{"formula": "V2CrS6", "sg": "C2/m, No. 12", "case": "ultrathin sheet, 1 layer", "xc": "r2SCAN", "magnetization M [μB per atom]": 0.46}